First-principles data

According to GGA-PBEsol, La2Sn5 (No. 65) (DFT-r2SCAN optimised structure, a0 < c0 < b0) has a Sharvin conductance per unit area through the (001) plane of 0.311 ×10¹⁵ S/m², a Sharvin conductance per unit area through the (100) plane of 0.332 ×10¹⁵ S/m², a Sharvin conductance per unit area through the (010) plane of 0.206 ×10¹⁵ S/m², a Sharvin conductance per unit area through the (110) plane of 0.331 ×10¹⁵ S/m², a Sharvin conductance per unit area through the (101) plane of 0.314 ×10¹⁵ S/m² and a Sharvin conductance per unit area through the (011) plane of 0.310 ×10¹⁵ S/m².
According to harmonic transition-state theory on RPBE//rev-vdW-DF2, the reaction MoH2(EtCp)2* → MoH(EtCp)2* + H* on Mo(110) (remark: it probably has a faster way to split) has a log10 of the forward rate coefficient in s⁻¹ at 200 °C of 11.4, a log10 of the forward rate coefficient in s⁻¹ at 300 °C of 11.8, a log10 of the forward rate coefficient in s⁻¹ at 400 °C of 12.0, a log10 of the reverse rate constant in s⁻¹ at 300 °C, per site at unit coverages of 11.8 and a log10 of the reactive sticking probability at 300 °C of 0.0.
According to CCSD(T)//ωB97X-D3(BJ), the Se + I dissociation channel of the isolated SeI molecule (remark: not checked against measurements) has a dissociation energy at 0 K of 1.88 eV.
According to transition-state theory on r²SCAN on r²SCAN+rVV10 geometries, one N2 molecule in CH2-bridged OSG (SiCOH) with CH2 at 25% of the bridging sites (modeled as Si32C16O48H32) (remark: not checked against measurements; the glass is a bond-switching model; uncertain by an order of magnitude or more; a real film may be far more permeable; in some cells the top is approximate, as no saddle converged) has a log10 permeability in mol/(m s Pa) at 25 °C (dilute-gas limit, median of 5 cells) of -28.6, a log10 permeability in mol/(m s Pa) at 200 °C (dilute-gas limit, median of 5 cells) of -23.4 and a log10 permeability in mol/(m s Pa) at 400 °C (dilute-gas limit, median of 5 cells) of -20.7.
According to ωB97X-D3(BJ), gaseous AlHBr (name: bromohydridoaluminium) has a r(Al-H) of 1.597 Å, a r(Al-Br) of 2.265 Å and a Br–Al–H angle of 116 degrees.
According to ωB97X-D3(BJ), gaseous ClF3⁺ (doublet, cation of: chlorine trifluoride) has a shortest central atom–ligand distance d(Cl–F) of 1.541 Å, a longest Cl(center)–F(ligand) distance of 1.600 Å, a smallest angle between two Cl–F bonds at the same Cl atom of 91 degrees and a ∠(F–Cl–F)_max of 154 degrees.
According to r²SCAN, an O atom (bonded to 3 In; 3.33 Å from the defect) at an O vacancy (charge +2; the missing O was bonded to 2 In and 1 Zn; nearest metals In at 2.5 Å, In at 2.5 Å, Zn at 2.6 Å, Ga at 2.7 Å and Ga at 3.4 Å) in a-In–Ga–Zn–O with cation ratio In:Ga:Zn = 2:1:1 (remark: not checked against measurements; a learned potential made the glass; without the cell's charged background, about 0.2 eV higher per unit of positive charge; with the core hole its sign may differ) has an O 1s binding energy shift in the initial-state approximation, relative to the O mean in the pristine film of -0.66 eV and an O 1s binding energy shift in the initial-state approximation, relative to the same atom without the defect of -0.06 eV.
According to HSE, Cu substituting for Ti in rutile TiO2 (charge +2, spin 5/2, about C1 symmetry, nucleus: O with 2 Ti at 1.90 Å and 1 Cu at 1.95 Å, 1.95 Å from the atom with the most spin) (remark: a lower, rearranged state exists) has an isotropic hyperfine parameter a for ¹⁷O of -10.8 MHz, an anisotropic ¹⁷O hyperfine coupling constant b (A∥ = a + 2b) of -4.85 MHz, an electric quadrupole interaction constant eQV_zz/h of O-17 of -3.89 MHz, a η_EFG of 0.71, a net spin within the atom's Voronoi cell of 0.144 electrons and a site-projected net spin of s character (PAW sphere) of 0.007 electrons.
At the r²SCAN+rVV10 on rescaled rev-vdW-DF2 geometries level, outward diffusion of O at the Cu(111) surface (2.0 O atoms/nm², from its most stable site up to 2.15 Å deep to that on the surface) shows an overall barrier height excluding zero-point energy of 0.14 eV.
According to a collision-limit estimate on CCSD(T)//PBE0-D3(BJ), the gas-phase reaction In(NMe2)(OiPr)2 → In(OiPr)2 + NMe2 (remark: not checked against measurements) has a log₁₀ of the upper-bound high-pressure-limit rate coefficient in s⁻¹ at 200 °C of -6.6, a log₁₀ of the upper-bound high-pressure-limit rate coefficient in s⁻¹ at 300 °C of -2.0 and a log₁₀ of the upper-bound high-pressure-limit rate coefficient in s⁻¹ at 400 °C of 1.1.
According to binary-encounter-Bethe (BEB) theory on Hartree-Fock orbitals with an ωB97M-V threshold, gaseous InO2 (name: indium dioxide) (remark: not checked against measurements) has a peak total electron-impact ionisation cross-section of 6.59 Å² and an electron energy E_max at peak ionization cross section of 95 eV.
At the LAK on r²SCAN geometries level, an O atom (bonded to 2 In and 2 Zn; 2.51 Å from the defect) at interstitial H (charge -1; as a hydroxyl; nearest metals Zn at 2.0 Å, Zn at 2.2 Å, Zn at 2.6 Å, In at 2.6 Å and Zn at 2.7 Å) in a-InZnO (In:Zn = 1:3) (remark: such values missed their lab check; a learned potential made the glass; it may ionize in a larger cell; metals trap two of the electrons, and in HSE06 such forms are almost never as stable as charge +1) shows a ¹⁷O quadrupolar coupling constant C_Q of 1.71 MHz.
At the r²SCAN level, Ir on Si's site in Si2ON2 (Cmc21) shows an Ir–O nearest-neighbour bond length for charge +2 of 1.82 Å, an off-center displacement of Ir (charge state +2) of 0.18 Å, an Ir–O nearest-neighbour bond length for charge +1 of 1.83 Å, an off-center displacement of Ir (charge state +1) of 0.24 Å, an Ir–O nearest-neighbour bond length for charge 0 of 1.92 Å and an off-center displacement of Ir (charge state 0) of 0.31 Å.
According to PBE0-D3(BJ), the gas-phase reaction cyclo[C(CH2CH3)CH2CH2CH2CH] → cyclo[C(CH2CH3)CHCH2CHCH] + H2 (remark: not checked against measurements) has a molar enthalpy of reaction at 298 K of 114.0 kJ mol⁻¹ and a reaction entropy change, ΔSr, at 298 K and 1 bar of 115 J/(mol K).
At the PBE0-D3(BJ)//ωB97X-D3(BJ) level, the gas-phase dissociative ionization e⁻ + B(CF3)2 → B(CF3) + CF3⁺ + 2 e⁻ (remark: not checked against measurements) shows a 0 K thermochemical threshold energy of 12.54 eV.
According to CCSD(T)//ωB97X-D3(BJ), the gas-phase dissociative ionization e⁻ + tBuOH → tBu + OH⁺ + 2 e⁻ (parent molecule: tert-butanol) has a 0 K thermochemical threshold energy of 17.00 eV.
At the rev-vdW-DF2//r²SCAN+rVV10 level, the reaction O-[C3H9Si]* + GaCl3 → O-GaCl2* + [C3H9Si]Cl at a full inhibitor layer of (dimethylamino)trimethylsilane (bound by SiMe3(NMe2) + H* → SiC3H9* + C2H7N; 2.7 per nm²), less one molecule per cell, on amorphous Al2O3 with 7.2 OH per nm² (1.11 nm² cell) (remark: not checked against measurements; one patch of a glass that a learned potential made; the slab has a lower form) shows an apparent activation energy relative to the separated reactants of -0.01 eV, a ΔE‡ (from the adsorbed state) of 1.91 eV, an energy change of reaction from isolated reactants to adsorbed products of -0.29 eV and a ΔE_rxn (separated reactants → separated products) of -0.04 eV.
At the PBEsol on rescaled r²SCAN geometries level, the Ti-C pair (Ti on Al's site and interstitial C) in CuAl2 (I4/mcm) (θ phase structure, 96-site supercell, 2.01 Å apart, sharing 2 host neighbours, C beside 2 Al and 2 Cu) (remark: not checked against measurements; the interaction reaches far, so further shells and periodic images may matter) shows a binding energy (positive for attraction) of 0.258 eV.
According to r²SCAN+rVV10, the reaction Hf(MeCp)2Me(OMe) → C14H19HfO* + H* (by C-H scission; Hf(MeCp)2Me(OMe) = methoxo(methyl)bis(methylcyclopentadienyl)hafnium) at a full inhibitor layer of acetic acid (bound by AcOH → C2H3O2* + ½ H2; 7.6 per nm²), less one molecule per cell, on Ru(0001) (clean surface) (1.57 nm² of surface per supercell) has a qB(reacting Ru, TS) from Bader charge analysis of 0.07 e, a qB(reacting C, TS) from Bader charge analysis of -0.05 e and a qB(reacting H, TS) from Bader charge analysis of -0.16 e.
According to r²SCAN+rVV10, a free-standing (110) film of 8 cation layers cut from polar orthorhombic (Pca21) ZrO2 (polar axis c, at -1.5% biaxial strain, bare) (remark: the same calculation in HSE06 missed its lab check; the k-mesh can miss a band edge) has an E_vac − E_VBM(bulk) averaged over both surfaces of 6.11 eV.
According to HSE06 ΔSCF on r²SCAN+rVV10 geometries, an O atom (in C2H6GaO; bonded to H and Ga; accepting an H bond from O) of the adsorbed product of the step O-GaEt2* + H2O → O-GaEt(OH)* + C2H6 (earlier: GaEt3 binds at O-H and loses Et as C2H6) on SiO2(101) (α-cristobalite, single SiOH: 4.9 nm⁻²) (0.61 nm⁻² coverage) (remark: not checked against measurements; the product may have lower forms) has a shift in O 1s core ionisation energy relative to oxygen attached to 2 H in H2O gas of -2.29 eV.
According to DD-r²SCAN + one-dimensional multiphonon theory with HSE06 coupling, Sb substituting for N in beta-Si3N4 (N sublattice position coordinated by 3 Si atoms, mean separation 1.74 Å, total spin magnetization 0 μB (charge state +2), 1 μB (charge state +1), metastable state of the +2 defect) (remark: it has rearranged away from the named sites; one charge is never the lowest (negative U); depends on where the coupling is taken; such values missed their lab check badly, and real capture can be far faster) has a direct nonradiative multiphonon hole capture cross section at room temperature, initial charge state +1 of 3.8e-21 cm².
According to HSE06 on r²SCAN geometries, an O atom (bonded to 1 In and 3 Ga; 2.62 Å from the defect) at an O vacancy holding two H (charge +2; as one H on metal and a hydroxyl; the missing O was bonded to 2 In, 1 Ga and 1 Zn; nearest metals In at 2.0 Å, Zn at 2.1 Å, Ga at 2.3 Å, In at 2.8 Å and Zn at 3.2 Å) in a-InGaZnO4 (remark: such values missed their lab check; a learned potential made the glass) has a ¹⁷O quadrupolar coupling constant C_Q of 2.66 MHz.
According to HSE, a Si dangling bond back-bonded to three N atoms near the interface of Si3N4 on the polar faces of Al0.25Ga0.75N (5.1 Å into the amorphous Si3N4 from interface 2, the N face, (000-1), of Al0.25Ga0.75N against Si3N4, total charge 0, reaction: Si-H + H′2 → Si-H′ + HH′) (remark: one path at one site in one model; the products have a lower arrangement; not checked against measurements) has a product-state energy referenced to the isolated neutral passivated defect and gaseous H2 of 2.16 eV.
According to PBE0-D3(BJ)//ωB97X-D3(BJ), the gas-phase dissociative ionization e⁻ + NbO(OMe)3 → NbO(OMe)2 + OCH3⁺ (rearranged) + 2 e⁻ (remark: not checked against measurements) has a 0 K thermochemical threshold energy of 11.80 eV.
At the r²SCAN + a Boltzmann size-effect model level, L12 NbZn3 (monocrystalline with (111) top facet, current flow along [10-1], zero surface specularity) (remark: not checked against measurements; its bulk resistivity comes from a calculation that missed its lab check) shows a ρ_film (5 nm, 295 K) of 21.8 μΩ cm, a ρ_film (10 nm, 295 K) of 17.2 μΩ cm and a ρ_film (20 nm, 295 K) of 14.5 μΩ cm.
According to LAK, interstitial oxygen in a monoclinic HfO2(001) stack between TiN(111) electrodes (interface 1, 3.5 Å on the electrode side, density per area 6.3×10¹³ cm⁻²) (remark: one site in one model; the defect moves or rebonds away from this site; only metastable here; not checked against measurements) has a formation energy at the Fermi energy of the electrode, using the O2 molecule as the chemical potential reference of 0.12 eV.
At the HSE level, a Hf atom (bonded to 6 O at 1.97 to 2.26 Å; bonded to the added O; 0.3 Å into the amorphous SiO2 from the SiO2/HfO2 interface nearest the channel's lower face) at interstitial O (charge -2; 0.8 Å into the amorphous HfO2 from the SiO2/HfO2 interface nearest the channel's lower face) in a stack of Si(110)/SiO2/HfO2 stack (remark: one small model of the interface; includes a wider rearrangement of the stack) shows a ground-state Hf partial charge from intrinsic atomic orbitals of 1.64 e.
According to PBEsol on HSE06 geometries, an O vacancy (charge 0; 3.5 Å into the amorphous SiO2 from the interface; nearest its centre are Si at 1.4 Å, Si at 1.6 Å and O at 2.3 Å) in a stack of monoclinic HfO2(001) on amorphous SiO2 (remark: atoms' shifts narrowly missed their lab check; one small model of the interface) has a defect-induced initial-state O 1s CLS of a single atom at 3.9 Å from the centre of the defect of -0.04 eV, a defect-induced Si 2p XPS binding energy shift in the initial-state approximation, averaged over 2 atoms located 4.1 Å from the center of the defect of -0.04 eV, a defect-induced initial-state O 1s CLS of a single atom at 4.1 Å from the centre of the defect of 0.05 eV and a defect-induced initial-state O 1s CLS of a single atom at 4.3 Å from the centre of the defect of 0.02 eV.
According to r²SCAN, an extra Sn atom in hydrogenated amorphous silicon nitride (SiN:H) with 20% H (charge 0, mean over cells) (remark: the glass is a bond-switching model) has a q_Bader(Sn) at the migration saddle of 0.90 e, a net spin moment at the migration saddle point of 0 μB, a shortest interatomic distance to Sn at the migration transition state of 2.05 Å and a host strain energy at the saddle point of the hop of 4.77 eV.
At the r²SCAN-D4//ωB97X-D3(BJ) level, the gas-phase ligand exchange NiCp2 + Al(CH3)3 → Ni(CH3)Cp + Al(CH3)2Cp (remark: not checked against measurements) shows an enthalpy change from reactants to products at 298 K of 117.6 kJ mol⁻¹.
According to r²SCAN+rVV10, the reaction Si-Si + NH3 → Si-NH2 + H-Si of one molecule with one Si-Si bond in amorphous SiOₓ with x = 1.5 (modelled as Si44O66) (at one 2.36 Å bond picked for a low product, with the attacked Si bonded to 2 O and 2 Si, and the leaving Si to 2 O and 2 Si at angles of 97°, 115° and 117° to the bond, with the molecule beside it, before it reacts) (remark: the glass is a bond-switching model) has a net charge on the attacked Si by Bader partitioning of 2.08 e, a Bader charge of the leaving silicon of 1.52 e, a Bader charge of the nitrogen from the molecule of -1.27 e and a Bader charge of the transferred hydrogen of 0.43 e.